DFT results

the gas-phase dissociative ionization e⁻ + TeH(iPr) → Te(iPr)⁺ + H + 2 e⁻ by r2SCAN-D4//ωB97X-D3(BJ) (remark: not checked against measurements) -> thermochemical threshold energy at 0 K 10.69 eV
AlMe2Cl adsorbed on GaN(0001), with OH on three in four of the top Ga atoms and H2O on the rest, coverage 0.95 per nm², intact by r2SCAN+rVV10 (remark: not checked against measurements; the slab has an unscreened polarization field; counts from the monomer, though the vapour can be largely dimers; the surface is metastable, as it has a lower form) -> adsorption energy (negative if bound) -1.75 eV
α-Al2O3 (R-3c), H–H complex (H(i)–H(i)), charge +1, spin 1/2, about C1 symmetry by PBEsol on HSE06 geometries (remark: this charge is never the stable one) -> net spin on all the Al atoms 0.02 electrons, net spin on all the H atoms 0.52 electrons, net spin on all the O atoms 0.46 electrons
a-SiO2 with 4.1 surface OH sites per nm², band of the twist of CH2 bonded to C and N (2 modes per cell) at the reacting site after the step O-H* + O-Hf(NEtMe)3* → (O)2Hf(NEtMe)2* + HNEtMe (earlier: Hf(NEtMe)4 binds at O-H and loses NEtMe as HNEtMe), 1.5 nm² cell by rev-vdW-DF2 (remark: not checked against measurements; one small patch, and a learned potential made the glass; the product may have lower forms) -> infrared intensity (per cell, field normal to the surface) 5.6 km/mol